## Os in P63/mmc, F trapped at a vacancy, F next to 3 Os
r²SCAN results
F LVM energy (lowest of 3 modes, fixed host): 36 meV
intermediate ħω of the three localized F modes in a rigid host lattice: 36 meV
highest F vibrational frequency ħω in the rigid-lattice approximation: 44 meV

## AlN, vanadium substituting for aluminum, charge +1, spin 1/2, about Cs symmetry, nucleus: V with 4 N at 1.87 to 1.91 Å, part of the defect and with the most spin
HSE results
remark: sensitive to the k-mesh
spin density integrated over the atom's Voronoi cell: 0.968 electrons
site-projected net spin of s character (PAW sphere): 0.007 electrons
site-projected net spin of p character (PAW sphere): 0.003 electrons
d contribution to the site's PAW-sphere spin magnetisation: 0.953 electrons